Calculated properties

- Nd₅Sb₃ (P6₃/mcm, hexagonal): r2SCAN superconducting critical temperature Tc at μ* = 0.10 without 4f magnetic moments 0.75 K, superconducting critical temperature Tc at μ* = 0.16 without 4f magnetic moments 0.14 K
- NdCoAl₄ (Pmma, orthorhombic): r2SCAN superconducting critical temperature Tc at μ* = 0.10 without 4f magnetic moments 0.00 K, superconducting critical temperature Tc at μ* = 0.16 without 4f magnetic moments 0.00 K